Calculated properties

compound, case, theory, result
second transition state in the aqueous cleavage of the Si-C bond of SiF3-CH3 (a cluster model of a low-k organosilicate) by two HF, "3 further explicit waters, etchant at 1 mol/L, its parts already together, associative path; at this point: Si-F forms, Si-C breaks and H transfer", B3LYP-D4/C-PCM, distance between the central Si and the leaving C 2.052 Å; magnitude of the imaginary vibrational frequency 826 cm^-1; bond-forming Si–F distance 2.822 Å; angle between the incoming and leaving groups at the reaction center 61 °
second transition state in the aqueous cleavage of the Si-C bond of SiF3-CH3 (a cluster model of a low-k organosilicate) by acid hydrolysis with H3O⁺, "2 further explicit waters, etchant at 1 mol/L, associative path; at this point: Si-O forms, Si-C breaks and 2 H transfers", B3LYP-D4/C-PCM, distance between the central Si and the leaving C 2.007 Å; magnitude of the imaginary vibrational frequency 1170 cm^-1; bond-forming Si–O distance 3.051 Å; angle between the incoming and leaving groups at the reaction center 58 °
product complex (PC) of Al(CH3)3(g) + Si(NH2)4(g) → Al(CH3)2(NH2)(g) + Si(CH3)(NH2)3(g), singlet; second reactant: a molecular model of an amino group; surface modeled: silicon nitride, ωB97X-D3(BJ), r(Si–C) for the bond made in the reaction 1.86 Å; Si-C MBO (bond formed on reaction) 1.17
the first transition state in the aqueous cleavage of the Si-C bond of SiF3-CH(SiH3)2 (a cluster model of SiC or SiCO) by acid hydrolysis with H3O⁺, "3 further explicit waters, etchant at 1 mol/L, associative path; at this point: Si-O forms and 2 H transfers", B3LYP-D4/C-PCM, distance between the central Si and the leaving C 1.862 Å; magnitude of the imaginary vibrational frequency 352 cm^-1; bond-forming Si–O distance 1.902 Å; angle between the incoming and leaving groups at the reaction center 90 °
the first transition state in the aqueous cleavage of the Si-C bond of Si(OH)3-CH2SiH3 (a cluster model of SiC or SiCO) by F⁻, "no further explicit waters, etchant at 1 mol/L, associative path; at this point: Si-F forms", B3LYP-D4/C-PCM, distance between the central Si and the leaving C 1.860 Å; magnitude of the imaginary vibrational frequency 184 cm^-1; bond-forming Si–F distance 2.311 Å; angle between the incoming and leaving groups at the reaction center 85 °
the first transition state in the aqueous cleavage of the Si-C bond of Si(OH)F2-CH2SiH3 (a cluster model of SiC or SiCO) by HF2⁻, "3 further explicit waters, etchant at 1 mol/L, associative path; at this point: Si-F forms and Si-O forms", B3LYP-D4/C-PCM, distance between the central Si and the leaving C 1.877 Å; magnitude of the imaginary vibrational frequency 110 cm^-1
the intermediate in the aqueous cleavage of the Si-C bond of Si(OH)3-CH3 (a cluster model of a low-k organosilicate) by NH2O⁻, "3 further explicit waters, etchant at 1 mol/L, associative path; at this point: adduct", B3LYP-D4/C-PCM, distance between the central Si and the leaving C 1.885 Å
the reactant complex of the gas-phase reaction Ru(tmm)(CO)2 + Si(CH3)(OSiH3)3 → Ru(Si(OSiH3)3)(CH3)(tmm)(CO)2, singlet; second reactant: a molecular model of a methyl; surface modeled: a low-k organosilicate; tmm: trimethylenemethane, ωB97X-D3(BJ), Si–C separation for the bond that undergoes scission in the reaction 1.84 Å; silicon-carbon bond order from Mayer analysis for the bond that the reaction breaks 1.22; r(Ru–Si) for the bond made in the reaction 4.15 Å; Ru-Si MBO (bond formed on reaction) 0.00; r(Ru–C) for the bond made in the reaction 4.45 Å; Ru-C MBO (bond formed on reaction) 0.00